Crystal & Space group & Functional & Remark & Mixing enthalpy with respect to P2/m Rb$_{2}$TlInO$_{4}$ and P2/m Cs$_{2}$TlInO$_{4}$ [meV atom⁻¹] \\
\hline
Cs1 In1 O4 Rb1 Tl1 & P2/m, no. 10 & HSE06 & doubtful: it includes the strain energy of another functional's geometry & 1.057 \\